Calculated properties

Within rev-vdW-DF2, an ordered monolayer of the phosphonic acid C8H19O3P (R-PO(OH)2 → RPO3* + H2, R = octyl) on bare Ni(111) (3.21 molecules per nm², 1 per cell) (remark: not checked against measurements; uncertain by about 0.2 μB) is found to have a spin moment change Δm_s of the FM slab on coating of 0.4 μB per molecule.
Within BEEF-vdW on rev-vdW-DF2 geometries, an ordered monolayer of the carboxylic acid C8H8O2 (R-COOH → RCOO* + ½ H2, R = benzyl) on Co(0001) (clean surface) (3.81 molecules/nm², 2 per cell) (remark: not checked against measurements; uncertain by about 0.2 μB) is found to have a spin moment change Δm_s of the FM slab on coating of -0.1 μB per molecule.